Calculated properties

β-Ga2O3 [C2/m], F on O's site next to Zn on Ga's site, in its lowest form at each charge by HSEsol (remark: not checked against measurements) -> ε(+/0) − Ev 0.50 eV, pressure dependence of the (+1/0) level above EV, d(ET − EV)/dP -12 meV/GPa, shift per unit pressure of the (+1/0) trap depth measured from the conduction band edge, EC − ET 56 meV/GPa
rutile titanium dioxide [P42/mnm], substitutional cobalt impurity at the titanium site, net magnetization 1 μB (q = 0), 2 μB (q = -1), metastable geometry for q = -1 by HISS (remark: the same atoms are lower as another defect; depends on the cell's size; this method missed its lab check) -> ε(0/−) − Ev 0.82 eV, Ec − ε(0/−) 3.34 eV
stibnite antimony trisulfide, substitutional chromium impurity at the antimony site, Wyckoff position 4c, coordinated by 5 S at an average distance of 2.70 Å by DD-RSH-CAM (remark: less sure for a partly filled d or f shell; this method missed its lab check) -> ε(0/−) − Ev 0.80 eV, Ec − ε(0/−) 1.02 eV
h-boron nitride [P63/mmc], substitutional beryllium impurity at the boron site, net spin moment: 1 μB for charge 0, 0 μB for charge -1 by DD-r2SCAN -> ε(0/−) − Ev 1.25 eV, Ec − ε(0/−) 5.49 eV [measured: BN (cubic (zincblende), F-43m): defect level above the valence band 0.23 eV (single crystal, for Be, acceptor, activation energy from electrical properties); BN (zinc blende, F-43m): defect level above the valence band 0.3 eV (for Be, acceptor, activation energy, electrical measurements)]
Ir atom dissolved interstitially in amorphous SiOCN with 11% H content, averaged over the lowest-energy site in each cell by r²SCAN (remark: not checked against measurements; the glass is a bond-switching model; inside a band) -> ε(2+/+) − Ev -0.28 eV
ordered GeSe0.75S0.25 [P-1], substitutional phosphorus impurity at the sulfur site, ordered alloy by r2SCAN+rVV10 with HSE06 band edges + a hydrogenic model with r2SCAN's band mass (remark: this method missed its lab check) -> ε(0/−) − Ev 0.04 eV, Ec − ε(0/−) 1.41 eV
4H-silicon carbide, substitutional magnesium impurity at the silicon site complexed with a carbon self-interstitial, at the k site of Si, total magnetic moment 1 μ_B for q = -1 and 0 μ_B for q = -2 by r²SCAN (remark: this method missed its lab check) -> ε(−/2−) − Ev 2.14 eV, Ec − ε(−/2−) 0.47 eV
galena (lead sulfide) [Fm-3m], iron interstitial defect by r2SCAN+rVV10 with HSE06 band edges (remark: a lower state may be missing; spin-orbit coupling matters here, and is left out; less sure for a partly filled d or f shell; a charge may not be stable; this method missed its lab check) -> ε(3+/2+) − Ev 0.15 eV, Ec − ε(3+/2+) 0.66 eV